DFT results

r²SCAN shifted to the HSE06 gap predicts that K$_2$(AsF$_6$)F$_2$ (C2/m, #12) has an absorption threshold for vertical transitions at α = 1 μm⁻¹ of 4.61 eV, a calculated offset of the absorption onset above the band gap of 0.27 eV, an absorption threshold for vertical transitions at α = 10 μm⁻¹ of 5.33 eV, a direct absorption coefficient at 589 nm of 0.00 per μm and an ideal solar cell efficiency for a 0.5 μm thick absorber with direct absorption only of 0.0 %.

r²SCAN+rVV10 shifted to the HSE06 gap predicts that Na2PbHgCl6 (R3) has an absorption threshold for vertical transitions at α = 1 μm⁻¹ of 3.81 eV, a calculated offset of the absorption onset above the band gap of 0.39 eV, an absorption threshold for vertical transitions at α = 10 μm⁻¹ of 3.81 eV, a direct absorption coefficient at 589 nm of 0.00 per μm and an ideal solar cell efficiency for a 0.5 μm thick absorber with direct absorption only of 0.2 %.

r²SCAN shifted to the HSE06 gap with spin–orbit coupling gives Na3BiO(OH)4·2H2O (P-1, #2) an absorption threshold for vertical transitions at α = 1 μm⁻¹ of 5.14 eV, a calculated offset of the absorption onset above the band gap of 0.07 eV, an absorption threshold for vertical transitions at α = 10 μm⁻¹ of 5.21 eV, a direct absorption coefficient at 589 nm of 0.00 per μm and an ideal solar cell efficiency for a 0.5 μm thick absorber with direct absorption only of 0.0 %.

r²SCAN shifted to the HSE06 gap predicts that Na4Cu(P3O9)2·4H2O (P-1) has an absorption threshold for vertical transitions at α = 1 μm⁻¹ of 6.22 eV, a calculated offset of the absorption onset above the band gap of 1.42 eV, an absorption threshold for vertical transitions at α = 10 μm⁻¹ of 7.43 eV, a direct absorption coefficient at 589 nm of 0.00 per μm and an ideal solar cell efficiency for a 0.5 μm thick absorber with direct absorption only of 0.0 %.

r²SCAN+rVV10 shifted to the HSE06 gap predicts that C$_8$H$_8$Cl$_2$CoN$_2$S$_2$ (C2/c, #15) has an absorption threshold for vertical transitions at α = 1 μm⁻¹ of 2.95 eV, a calculated offset of the absorption onset above the band gap of 0.02 eV, an absorption threshold for vertical transitions at α = 10 μm⁻¹ of 2.99 eV, a direct absorption coefficient at 589 nm of 0.00 per μm and an ideal solar cell efficiency for a 0.5 μm thick absorber with direct absorption only of 4.8 %.

r²SCAN shifted to the HSE06 gap predicts that LiCaMnH$_8$ (I$\bar{4}$, #82) has an absorption threshold for vertical transitions at α = 1 μm⁻¹ of 4.05 eV, a calculated offset of the absorption onset above the band gap of 0.43 eV, an absorption threshold for vertical transitions at α = 10 μm⁻¹ of 5.88 eV, a direct absorption coefficient at 589 nm of 0.00 per μm and an ideal solar cell efficiency for a 0.5 μm thick absorber with direct absorption only of 0.0 %.

r²SCAN shifted to the HSE06 gap predicts that KTlUO$_4$ (I4mm, #107) has an absorption threshold for vertical transitions at α = 1 μm⁻¹ of 3.98 eV, a calculated offset of the absorption onset above the band gap of 0.32 eV, an absorption threshold for vertical transitions at α = 10 μm⁻¹ of 4.58 eV, a direct absorption coefficient at 589 nm of 0.00 per μm and an ideal solar cell efficiency for a 0.5 μm thick absorber with direct absorption only of 0.1 %.

r²SCAN+rVV10 shifted to the HSE06 gap predicts that C$_{11}$H$_7$ClO$_3$ (P$\bar{1}$, #2) has an absorption threshold for vertical transitions at α = 1 μm⁻¹ of 4.32 eV, a calculated offset of the absorption onset above the band gap of 0.45 eV, an absorption threshold for vertical transitions at α = 10 μm⁻¹ of 4.41 eV, a direct absorption coefficient at 589 nm of 0.00 per μm and an ideal solar cell efficiency for a 0.5 μm thick absorber with direct absorption only of 0.0 %.